First-principles data

Q: What does r²SCAN give for Fe3 La1 Na2 O9 (space group P-3m1)?
A: The net spin moment is 0.74 μB per atom.

Q: What does r²SCAN+D4 give for Mo2Te3S (space group Cm)?
A: The net spin moment is 0.00 μB per atom.

Q: What does r²SCAN give for In1 Mo4 S8 (space group F-43m)?
A: The net spin moment is 0.08 μB per atom.

Q: What does HSE06 give for Be2 Br1 Cl3 (space group C2)?
A: The net spin moment is 0.00 μB per atom.

Q: What does r²SCAN give for Lu1 P1 Se1 Zn1 (space group P3m1)?
A: The net spin moment is 0.00 μB per atom.

Task: estimate the PBE+U result for Mn7O8 (space group I4/mmm).
Answer: net spin moment 0.00 μB per atom

Task: estimate the r²SCAN result for Cu1 Li1 S1 (space group P63mc).
Answer: net spin moment 0.00 μB per atom

Q: What does r²SCAN+D4 give for C1 Cl2 La2 (space group P-3m1)?
A: The net spin moment is 0.00 μB per atom.

Q: What does r²SCAN give for Gd1 H6 Ir1 Na1 (space group F-43m) (remark: the magnetic order is undecided)?
A: The net spin moment is 0.00 μB per atom.

Q: What does r²SCAN give for Ag1 C2 N2 Rb1 (space group I4/mcm)?
A: The net spin moment is 0.00 μB per atom.

Q: What does r²SCAN+rVV10 give for Cr1 Fe1 H2 O4 (space group Pm)?
A: The net spin moment is 0.25 μB per atom.

Q: What does r²SCAN give for Fe1 Na3 S5 Sn1 (space group C222)?
A: The net spin moment is 0.00 μB per atom.